{"compound": "Al6AsP2Sb3", "space_group": "Cm, #8", "method": "PW91", "remark": "doubtful: it includes the strain energy of another functional's geometry", "formation energy referenced to the R3m phases of Al2AsSb and Al2PSb [meV atom⁻¹]": -0.488}